otherwise H-covered Si(110), reaction BCl3(g) → BCl2* + Cl* (dissociative adsorption) at two bonded surface atoms (bare Si and bare Si), 1.25 nm² cell by transition-state theory on r²SCAN+rVV10 (remark: this method missed its lab check on barriers; a barrierless path may exist) -> log10 of the rate constant of crossing the barrier in s⁻¹ (from the adsorbed state, 800 °C) 11.9, log10 of the rate constant of crossing the barrier in s⁻¹ (from the adsorbed state, 1000 °C) 12.0